Calculated properties

| Compound | Space group | Method | Bulk modulus K [GPa] | expt. |
|---|---|---|---|---|
| AlCu$_{16}$Y$_{2}$ | R3m | r²SCAN | 131 | - |
| GaInTe | I4$_{1}$md | r²SCAN | 36 | - |
| Cu2B2Se3S | C2 | r²SCAN | 103 | - |
| indium(III) arsenide (InAs) | P4/nmm | r2SCAN+rVV10 | 42 | InAs (4-coordinated, F-43m): bulk modulus = 59.2 GPa |